Calculated properties

Ge4SeS3 (space group P-1), F on S's site, an ordered alloy, on the 2i site with 3 Ge neighbours at a mean 2.44 Å
functional: DD-RSH-CAM
shortest F–Ge separation, defect charge +1: 1.99 Å
off-center displacement of F (charge state +1): 0.64 Å
shortest F–Ge separation, defect charge -1: 1.81 Å
off-center displacement of F (charge state -1): 1.04 Å